crystal & functional & remark & activation barrier from the adsorbed reactant [eV] \\
\hline
decomposition of surface-bound CF$_3$C(O)O to surface-bound CF$_3$CO and oxygen adatom on Rh(100) & r²SCAN+rVV10//rev-vdW-DF2 & the same calculation in rev-vdW-DF2 missed its lab check & 0.71 \\